First-principles data

Calculations on a surface Al atom (bonded to 5 O, and to S of the adsorbate; 0.2 Å below the adsorbate-free surface's top heavy atom) beside intact adsorbed EtSH on bare alpha-Al2O3 (1-102) (at a coverage of 0.82/nm²) with HSE06 ΔSCF on r²SCAN+rVV10 geometries (remark: its lab check passed, but had no case like this; at best metastable, as a reacted form is lower) yield a ΔBE(Al 2p3/2) vs. the substrate peak of 0.03 eV.